[RPBE ΔSCF on r2SCAN+rVV10 geometries] clean Ru(0001), C atom (bonded to 3 H and C; one of 4 alike) of intact adsorbed Zr(NEtMe)4, coverage 0.63 per nm² (remark: its lab check passed, but had no case like this): binding energy of the C 1s photoemission line (zero at the Fermi level, calibrated using one measured line) = 284.69 eV
[detailed balance with unit sticking on optB88-vdW//rev-vdW-DF2] Ir(MeCp)(cod) adsorbed on Ir(100), cod: 1,5-cyclooctadiene (remark: the same calculation in rev-vdW-DF2 missed its lab check on binding energies): log10 of the thermal desorption rate constant k_des in s⁻¹ at 200 °C = 0.0, log10 of the thermal desorption rate constant k_des in s⁻¹ at 300 °C = 3.1, log10 of the thermal desorption rate constant k_des in s⁻¹ at 400 °C = 5.2
[RPBE//r2SCAN+rVV10] bare monoclinic HfO2(001), etch step *HfBr2 + HBr(g) → *HfBr2-Br + H (on 1 O), where Br is shared with Hf (HBr splitting its H-Br bond; once the site has reacted with 2 HBr), 1.06 nm² cell (remark: not checked against measurements; the surface is metastable, as it has a lower form): activation energy from the adsorbed state = 0.18 eV, energy of the transition state relative to the isolated reactants = 0.29 eV, overall barrier height, max(E_j − E_i) for state j after state i = 0.29 eV
[r2SCAN meta-GGA] Mo3Al (space group Pm-3n, no. 223), vacancy-assisted Y migration, on Mo's site, paired with a vacancy of Mo (remark: this method missed its lab check): activation energy for diffusion with a frozen-in vacancy concentration = 2.95 eV